DFT results

Q: What does DFT-PBEsol give for Sb at the Σ3 (112)[1-10] symmetric tilt grain boundary in bcc Mo (one solute atom per 0.73 nm²) (remark: the same calculation in r2SCAN missed its lab check)?
A: The segregation energy from a substitutional site in bulk Mo (negative if bound) (most stable site) is -0.30 eV.